The Pt_Au defect (next to 9 Au and 3 Zn) in ZnAu3 (R-3m) (Pt doping level: 8.33%) was studied in r2SCAN+SOC (remark: doubtful), where its density of states within about 0.4 eV of the Fermi energy equals 0.342 states/eV per atom.